First-principles data

| formula | space group | case | theory | result |
|---|---|---|---|---|
| CuLi<sub>2</sub>P | P6<sub>3</sub>/mmc | - | PBE | magnetization M 0.00 μB/atom |
| KCdP | P-6m2 | - | r2SCAN | K<sub>0</sub> 33 GPa |
| In<sub>2</sub>MgTe<sub>4</sub> | R-3m | - | HSE06 | calculated energy band gap 0.92 eV |
| Be<sub>2</sub>BaP<sub>2</sub> | Pnma | - | PBE | mass per unit volume 4.04 g/cm^3; decomposition energy (negative if stable) 84 meV atom⁻¹; atomisation energy per atom 3.92 eV/atom |
| HgSCNCl | Pnma | - | r2SCAN+D4 | formation enthalpy -0.07 eV/atom |
| AlNi<sub>4</sub>Mn<sub>3</sub> | Im-3m | - | r2SCAN | K<sub>0</sub> 159 GPa |
| kesterite Ag2ZnGeS4 | I-4 | - | r2SCAN | magnetization M 0.00 μB/atom |
| SrLuGaO4 | Pnma | - | r2SCAN | cell volume per atom 15.3 Å3/atom |
| O-phase AlNbTi<sub>2</sub> | - | - | r2SCAN | calculated energy band gap 0.00 eV |
| ZrLi<sub>2</sub>Br<sub>6</sub> | P-31c | - | HSE06 | calculated minimum vertical gap between the valence and conduction bands 3.75 eV |
| Heusler InZrNi<sub>2</sub> | - | - | r2SCAN | calculated energy band gap 0.00 eV |
| VCr<sub>2</sub>SbO<sub>8</sub> | Imm2 | - | PBE | magnetization M 0.00 μB/atom |
| Ca2Co3O8 | P-1 | - | r2SCAN+U | mass per unit volume 4.43 g/cm^3 |
| Mn<sub>4</sub>K<sub>2</sub>S<sub>5</sub> | C2/m | - | r2SCAN | formation enthalpy -1.24 eV/atom |
| Ag<sub>3</sub>BaGe<sub>2</sub> | P6/mmm | - | r2SCAN | magnetization M 0.00 μB/atom |
| TlKRb<sub>2</sub>F<sub>6</sub> | Fm-3m | - | r2SCAN | cell volume per atom 20.0 Å3/atom |
| GaZn<sub>2</sub>B<sub>3</sub>S<sub>8</sub> | P-4 | - | r2SCAN | cell volume per atom 16.9 Å3/atom |
| AcICl<sub>3</sub> | P-1 | - | r2SCAN+rVV10 | cell volume per atom 32.1 Å3/atom |
| LiLa2FeO6 | C2/m | - | r2SCAN | formation enthalpy -2.78 eV/atom |
| Re<sub>4</sub>LaP<sub>12</sub> | Im-3 | - | r2SCAN | magnetization M 0.27 μB/atom |
| ScY<sub>3</sub>O<sub>6</sub> | R-3 | non-spin-polarized | PBE | cell volume per atom 14.3 Å3/atom |
| FeBiSr<sub>2</sub>O<sub>6</sub> | C2/m | - | r2SCAN | formation enthalpy -2.11 eV/atom |
| Ba3CeAcO6 | P3m1 | - | HSE06 | calculated minimum vertical gap between the valence and conduction bands 1.40 eV |
| CsPO3 | P21 | - | r2SCAN | magnetization M 0.00 μB/atom |